Crystal  Functional  Remark  Electron barrier from the first layer into the second [eV]
AlSb/ZnMgTe (93.75% Zn), (110) orientation, at the in-plane lattice constant of AlSb  HSE06 with spin–orbit coupling  this method failed a lab check: barrier for electrons  -0.104